DFT results

rMS-RPBEl gives monoclinic ZrTeS2 (space group #6) (remark: doubtful: it includes the strain energy of another functional's geometry) a formation energy of -0.9 eV/atom.
LDA gives monoclinic PtHfSe3Te (space group #8) (remark: doubtful: it includes the strain energy of another functional's geometry) a formation energy of -0.7 eV/atom.
WC predicts that Al2YBiO6 (space group Cm) (remark: doubtful: it includes the strain energy of another functional's geometry) has a formation energy of -2.7 eV/atom.
HSE gives TaNb3Sn2O12 (space group P1) a formation energy of -2.5 eV/atom.
HSE predicts that monoclinic AgCuCs4As2 (space group #12) has a formation energy of -0.4 eV/atom.
GGA-PBEsol gives monoclinic Al2InAs3 (space group #9) a formation energy of -0.4 eV/atom.
GGA-PBEsol predicts that rhombohedral Co3Fe4 (space group #166) has a formation energy of 0.0 eV/atom.
r²SCAN gives tetragonal LiNi2Zr2 (space group #127) a formation energy of -0.3 eV/atom.
LDA gives monoclinic CdCs2SbH (space group #11) a formation energy of -0.4 eV/atom.
GGA-PBEsol gives orthorhombic AlTi3P (space group #63) a formation energy of -0.6 eV/atom.
optB88-vdW predicts that trigonal Bi8AgCu3Pt4 (space group #164) (remark: doubtful: it includes the strain energy of another functional's geometry) has a formation energy of 0.0 eV/atom.
BLYP predicts that tetragonal Zr4HfN5 (space group #139) has a formation energy of -1.9 eV/atom.